* Mg-doped (10^18.43 cm⁻³) GaAs alloyed with 50% GaSb and grown at 500 °C with an anion share of 0.06: VASP (PBEsol) log10 of the holes per cm³ 18.61, log10 of the solubility per cm³ 18.95, supersaturation -0.106 eV
* 5 micron film of cubic (3C) AlGaN₂ with a doping level of 1e17/cm³: GGA-PBEsol energy above the binaries 16.0 meV per atom
* ZnTaB₄ (#191): GGA-PBE energy of formation -0.18 eV/atom
* TiSb2 (I4/mcm): GGA-PBE density 7.37 g/cm³, energy above competing phases -52 meV/atom, cohesive energy 3.95 eV/atom, states at Fermi level 0.23 per eV per atom